When the (001) facet of Na4IrO4 [I4/m, no. 87] (7.0 Å slab) is calculated with DFT-PBEsol, the surface energy γ is 0.51 J m-2.
We ran DFT-PBE on In3AlP3Sb [Amm2] and found that its volume is 27.1 Å³ per atom.
When a neutral Nb-on-Y antisite (site 1 of 2) in Y2TaNbO8 [C2] (24-atom cell, from the pure elements) is calculated with DFT-r2SCAN, the formation enthalpy is 5.41 eV.
We ran rVV10 on a sheet of MgSiTe3 [R3m] (2 layers) and found that its ⟨dNN⟩ is 2.823 Å, its thickness between the outermost atoms is 17.43 Å and its mean spacing of neighbouring layers is 10.36 Å.
When ordered Cd0.5Mg0.5O [R-3m, no. 166] is calculated with HSE03, the calculated band gap Eg is 2.68 eV.
When bulk NiAs (niccolite, P63/mmc) is measured, the band gap is 0 eV (metallic, no gap). When the (10-10) facet of nickeline (nickel arsenide) (12.5 Å slab) is calculated with DFT-PBEsol, the calculated band gap Eg is 0.00 eV.
When the (10-10) surface of Cs2ClBr [R-3m] (7.4 Å film) is calculated with PET-OMAD-S (machine-learned potential), the surface energy γ is 0.18 J m-2.
We ran DFT-PBEsol on As(Ga)^{0} (next to 3 As and 1 P) in InGa3P3As [P3m1, no. 156] (32-atom cell, chemical potentials of the pure elements) and found that its formation enthalpy is 1.99 eV.
When the (010) facet of PtPdGe2 [Pmc21, no. 26] (6.3 Å slab) is calculated with PET-OMat-S (machine-learned potential), the surface energy γ is 1.34 J m-2.
We ran r2SCAN+rVV10 on Bi(Ti) in TiMoS3Se [P3m1, no. 156] (1 out of 4) and found that its density of states within about 0.4 eV of the Fermi energy is 0.260 states/eV per atom.
We ran DFT-r2SCAN on the (010) facet of VGeSn [Fdd2, no. 43] (9.0 Å slab) (remark: doubtful) and found that its vacuum work function is 4.43 eV.
In experiments on bulk TiO2 (anatase, I41/amd), the smallest direct gap is 3.5 eV. We ran PBE+U on the (001) surface of TiO2-II [Pbcn] (9.8 Å film) and found that its calculated Eg^dir is 2.563 eV.